formula; space group; system; functional; result; experiment
LiScBr2; P63/mmc; -; r2SCAN; "ρ 4.25 g cm⁻³; energy relative to competing phases 246 meV atom⁻¹; atomization energy per atom 3.37 eV atom⁻¹"; -
Ti3B4O; R-3m, #166; -; r2SCAN; net magnetization 0.00 Bohr magnetons per atom; -
Rb2GeI2Cl4; I4/mmm; -; r2SCAN+rVV10; mean atomic volume 31.3 Å3/atom; -
Ba3La2Al2O7(O2)2; I4mm, #107; -; HSE06; calculated direct gap Eg^dir 2.91 eV; -
LaYH4Cl2; R3m; -; r2SCAN+rVV10; net magnetization 0.00 Bohr magnetons per atom; -
AlGe2O5(OH); Pnma; gap: G0W0, wavelength: 589, thickness: 500; G₀W₀@r2SCAN; one-shot GW gap Eg to which the spectrum is adjusted 5.42 eV; -
Gd2Al; Pnma; -; r2SCAN; net magnetization 5.09 Bohr magnetons per atom; -
Ca(ClO4)2; C2/c; -; r2SCAN+rVV10; "ρ 2.79 g cm⁻³; energy relative to competing phases 93 meV atom⁻¹; atomization energy per atom 3.23 eV atom⁻¹"; Ca(ClO4)2 (Pbca): density = 2.65 g/cm³ (298 K)
ZrCo2Be2; C2/m, #12; -; r2SCAN; net magnetization 0.00 Bohr magnetons per atom; -
NiCoMoO6; P312; -; r2SCAN+U; "ρ 5.66 g cm⁻³; energy relative to competing phases 161 meV atom⁻¹"; -
La2Pt7; R-3m, #166; spin polarization neglected; r2SCAN; bulk elastic modulus 177 GPa; -
VI2Br; C2/m, #12; -; r2SCAN+rVV10; "ρ 4.84 g cm⁻³; energy relative to competing phases 5 meV atom⁻¹; atomization energy per atom 3.18 eV atom⁻¹"; -